Calculated properties

Ga<sub>3</sub>Ru<sub>2</sub>Ca [Cmcm], Pd<sub>Ru</sub>, 1 in 8 by GGA-PBEsol -> electronic density of states near the Fermi level (within about 0.4 eV) 0.544 states/eV per atom
GaAu<sub>2</sub>Te<sub>3</sub> [Cc] by HSE -> electronic density of states near the Fermi level (within about 0.4 eV) 0.329 states/eV per atom
Y<sub>2</sub>PTe [P6<sub>3</sub>/mmc], Sc<sub>Y</sub>, 1 in 16 by HSE -> electronic density of states near the Fermi level (within about 0.4 eV) 0.341 states/eV per atom
La<sub>8</sub>Ge<sub>5</sub>Sn [I-4] by r2SCAN+SOC -> electronic density of states near the Fermi level (within about 0.4 eV) 0.396 states/eV per atom
In<sub>2</sub>PSb [P-1], V<sub>P</sub><sup>×</sup> (5-fold site), 36-atom cell by r²SCAN -> electronic density of states near the Fermi level (within about 0.4 eV) 0.299 states/eV per atom
Ga<sub>4</sub>Pd<sub>3</sub>PtCa<sub>2</sub> [C222], Si<sub>Ga</sub> (site 2 of 3), 1 in 12 by GGA-PBEsol -> electronic density of states near the Fermi level (within about 0.4 eV) 0.453 states/eV per atom
Hf<sub>2</sub>SiAsTe<sub>2</sub>, Hf<sub>Te</sub><sup>×</sup> in a sheet, 54-atom cell by TM -> electronic density of states near the Fermi level (within about 0.4 eV) 0.308 states/eV per atom
Mn<sub>2</sub>CrSi [P4/mmm], Mn<sub>Cr</sub><sup>×</sup>, 32-atom cell by GGA-PBEsol -> electronic density of states near the Fermi level (within about 0.4 eV) 0.786 states/eV per atom, electron spin polarization in an energy window around E<sub>F</sub> 3.14 %, total spin moment m<sub>s</sub> of the cell 1.64 μ_B, highest spin magnetic moment among all atomic sites 1.525 μ_B
Al<sub>3</sub>Ru<sub>4</sub>Mo [I4/mmm] by r2SCAN+SOC -> electronic density of states near the Fermi level (within about 0.4 eV) 0.431 states/eV per atom
Al<sub>8</sub>YCa<sub>3</sub> [P3m1], Ti<sub>Ca</sub> (next to 12 Al and 4 Ca), 1 in 9 by HSE -> electronic density of states near the Fermi level (within about 0.4 eV) 0.443 states/eV per atom
SnTaS<sub>4</sub> [P2<sub>1</sub>/m], Nb<sub>Ta</sub>, 1 in 4 by GGA-PBEsol -> electronic density of states near the Fermi level (within about 0.4 eV) 0.263 states/eV per atom
MgCu9In2 [C2/m] by HSE -> electronic density of states near the Fermi level (within about 0.4 eV) 0.297 states/eV per atom